{"compound": "BeCu2SiTe4", "space_group": "I-42m, No. 121", "system": "positive charge carriers (holes)", "method": "r²SCAN with spin–orbit coupling", "remark": "The undoped crystal's own electrons and holes change the coefficient by 10 μV/K or more up to 10¹⁸ per cm³ at 300 K, up to 10¹⁹ at 600 K and up to 10²⁰ at 900 K, and the second set's often at heavier doping and lower temperature too. Those values, of which some even have their sign reversed, hang on the gap, and on giving electrons and holes the same relaxation time. r2SCAN usually makes a gap too narrow. HSE06 gives these bands a gap of 0.64 eV", "Seebeck coefficient at 600 K (doping 1e+18 per cm³) [μV/K]": -5, "Seebeck coefficient at 600 K (doping 1e+19 per cm³) [μV/K]": 201, "Seebeck coefficient at 600 K (doping 1e+20 per cm³) [μV/K]": 163, "Seebeck coefficient at 600 K (doping 1e+21 per cm³) [μV/K]": 69}
{"compound": "Y3ONSe2", "space_group": "C2/m, No. 12", "method": "r2SCAN", "nearest neighbours (Y–N) [Å]": 2.16, "nearest neighbours (Y–O) [Å]": 2.27, "nearest neighbours (Y–Se) [Å]": 2.84}
{"compound": "Sc2CaSe4", "space_group": "P2/m, No. 10", "system": "for T = 600 K", "method": "r²SCAN+rVV10", "lattice thermal conductivity [W/(m K)]": 2.9, "isotopically pure lattice thermal conductivity [W/(m K)]": 3.0, "lattice thermal conductivity in 100 nm grains [W/(m K)]": 2.4, "lattice thermal diffusivity [mm²/s]": 1.8, "isochoric heat capacity [MJ/(m³ K)]": 1.63, "heat capacity weighted anharmonic linewidth percent of frequency": 2.9}
{"compound": "Ir2Cs3H9", "space_group": "P6_3/mmc, No. 194", "method": "r2SCAN", "mean on site force constant (Cs) [N/m]": 27, "mean on site force constant (Ir) [N/m]": 484, "mean on site force constant (H) [N/m]": 94}
{"compound": "long-period superstructure epsilon-SnCu3", "system": "Sn 3d photoelectron line, reference: white tin, in space group 141", "method": "r2SCAN", "binding energy from the Fermi level [eV]": 485.15, "binding energy shift [eV]": 0.25, "initial state part of the shift [eV]": 0.08, "screening part of the shift [eV]": 0.17}
{"compound": "TlTmSe2", "space_group": "R-3m", "method": "HSE06", "undoped carriers of each sign (900 K) [per cm³]": 3.8e+15}
{"compound": "MnCs2S2", "space_group": "Ibam, No. 72", "method": "r²SCAN+rVV10 and HSE06", "electronic permittivity": 3.78, "ionic permittivity": 3.75, "refractive index": 1.94, "birefringence": 0.150, "reflectance below the gap": 0.103, "electronic polarisability [Å³ per formula unit]": 18.3}
{"compound": "IrSc3C4", "space_group": "Immm, No. 71", "method": "r²SCAN with spin–orbit coupling", "remark": "The undoped crystal's own electrons and holes change the coefficient by 10 μV/K or more up to 10²¹ per cm³ at 300 K, up to 10²¹ at 600 K and up to 10²¹ at 900 K, and the second set's often at heavier doping and lower temperature too. Those values hang on the overlap, and on giving electrons and holes the same relaxation time. r2SCAN can close a real gap", "undoped conductivity over relaxation time (300 K) [×10¹⁸ per Ω m s]": 240, "undoped conductivity over relaxation time (600 K) [×10¹⁸ per Ω m s]": 240, "undoped conductivity over relaxation time (900 K) [×10¹⁸ per Ω m s]": 240}
{"compound": "InCuGeSe4", "space_group": "I-4, No. 82", "system": "n-type carriers", "method": "HSE06 with spin–orbit coupling", "Seebeck coefficient at 600 K (doping 1e+18 per cm³) [μV/K]": -371, "Seebeck coefficient at 600 K (doping 1e+19 per cm³) [μV/K]": -188, "Seebeck coefficient at 600 K (doping 1e+20 per cm³) [μV/K]": -91}
{"compound": "ZnCd4Te5", "space_group": "R3m, No. 160", "method": "r²SCAN and r²SCAN+rVV10", "static dielectric constant": 10.6}
{"compound": "GaSr2SbS5", "space_group": "Cmc2_1, No. 36", "method": "r2SCAN", "refractive indices for light polarised (along a)": 2.702, "refractive indices for light polarised (along b)": 2.437, "refractive indices for light polarised (along c)": 2.418}
{"compound": "Ag3AsO4", "space_group": "C2/c, No. 15", "system": "n-type carriers", "method": "r²SCAN with spin–orbit coupling", "remark": "The undoped crystal's own electrons and holes change the coefficient by 10 μV/K or more up to 10¹⁹ per cm³ at 600 K and up to 10¹⁹ at 900 K, and the second set's often at heavier doping and lower temperature too. Those values hang on the gap, and on giving electrons and holes the same relaxation time. r2SCAN usually makes a gap too narrow. HSE06 gives these bands a gap of 1.28 eV", "Seebeck coefficient at 900 K (doping 1e+18 per cm³) [μV/K]": -202, "Seebeck coefficient at 900 K (doping 1e+19 per cm³) [μV/K]": -215, "Seebeck coefficient at 900 K (doping 1e+20 per cm³) [μV/K]": -168}